Mn₂FeSn [F4̄3m] by PBEsol+DMFT → largest lasting moment of a d shell in the paramagnet 3.467 μB, largest instantaneous moment of a d shell 3.639 μB
MoPt2-type VPt₂ [Immm], -2.25% (010) biaxial strain, out-of-plane dimension fixed by PBEsol+DMFT → largest lasting moment of a d shell in the paramagnet 0.262 μB, largest instantaneous moment of a d shell 1.881 μB, mass enhancement of the quasiparticles 1.231
In4Co4BiSb3 [P-43m] by PBEsol+DMFT → largest lasting moment of a d shell in the paramagnet 0.168 μB, largest instantaneous moment of a d shell 1.349 μB, mass enhancement of the quasiparticles 1.294
Mg3Cu3S4Te2 [P3m1] by PBEsol+DMFT → largest lasting moment of a d shell in the paramagnet 0.036 μB, largest instantaneous moment of a d shell 0.430 μB, mass enhancement of the quasiparticles 1.013
MoRu [Pmma], on the lattice of MoPt by PBEsol+DMFT → largest lasting moment of a d shell in the paramagnet 0.152 μB, largest instantaneous moment of a d shell 1.788 μB, mass enhancement of the quasiparticles 1.167
Cu2MoBr6 [R-3] by PBEsol+DMFT → largest lasting moment of a d shell in the paramagnet 2.719 μB, largest instantaneous moment of a d shell 2.974 μB
MnFe2Co3 [P2/m] by PBEsol+DMFT → largest lasting moment of a d shell in the paramagnet 1.117 μB, largest instantaneous moment of a d shell 2.315 μB, mass enhancement of the quasiparticles 2.218
Hf₃MoCN₃ [Pm3̄m] by PBEsol+DMFT → largest lasting moment of a d shell in the paramagnet 0.702 μB, largest instantaneous moment of a d shell 1.779 μB, mass enhancement of the quasiparticles 1.559